With HSE06 + spin-orbit coupling, we obtain for positive charge carriers (holes) in orthorhombic potassium tetrahydrogallate (Pnma) a Seebeck coefficient α for a doping density of 1e+18/cm³ at 300 K of 669 uV/K, a Seebeck coefficient α for a doping density of 1e+19/cm³ at 300 K of 471 uV/K, a Seebeck coefficient α for a doping density of 1e+20/cm³ at 300 K of 278 uV/K and a Seebeck coefficient α for a doping density of 1e+21/cm³ at 300 K of 112 uV/K.

With r2SCAN + spin-orbit coupling, we obtain for positive charge carriers (holes) in rhombohedral Sr₇SnB₆O₁₈ (R3̄) (remark: The holes are so heavy that they may hop rather than move in bands, which the calculation assumes) a Seebeck coefficient α for a doping density of 1e+18/cm³ at 300 K of 783 uV/K, a Seebeck coefficient α for a doping density of 1e+19/cm³ at 300 K of 584 uV/K, a Seebeck coefficient α for a doping density of 1e+20/cm³ at 300 K of 386 uV/K and a Seebeck coefficient α for a doping density of 1e+21/cm³ at 300 K of 189 uV/K.